Computed values

With ωB97M(2) with measured sublimation enthalpies, we obtain for the reaction MoO2F2(g) + 1/2 chd(g) → Mo(s) + 1/3 C6H6(g) + CO2(g) + 2 HF(g) (chd: 1,3-cyclohexadiene) (remark: the same calculation in ωB97M-V missed its lab check) a reaction enthalpy ΔH at T = 298 K of 0.33 eV.
With ωB97M-V with measured sublimation enthalpies and rev-vdW-DF2's formation energy of the solid, we obtain for the reaction Ti(N(CH3)2)3Cp(g) + 2 [AlCl3]2(g) + 13/2 H2(g) → Al3Ti(s) + AlHCl2(g) + 3 CH3NCH2(g) + 5/2 C2H4(g) + 10 HCl(g) (remark: this method missed its lab check) a reaction enthalpy ΔH at T = 298 K of 16.67 eV.
With ωB97M-V with measured sublimation enthalpies, we obtain for the reaction Ru(EtCp)(dmpd)(g) + 14 NH3(g) → Ru(s) + 14 HCN(g) + 24 H2(g) (dmpd: 2,4-dimethylpentadienyl) (remark: this method missed its lab check) a reaction enthalpy ΔH at T = 298 K of 26.07 eV.
With ωB97M(2) with measured sublimation enthalpies and rev-vdW-DF2's formation energy of the solid, we obtain for the overall reaction 2 Ru(CO)4(g) + 3 SiH3N(CH3)2(g) → Ru2Si3(s) + 3 CH3NCH2(g) + 8 CO(g) + 6 H2(g) (remark: the same calculation in ωB97M-V missed its lab check) a reaction enthalpy ΔH at T = 298 K of 2.43 eV.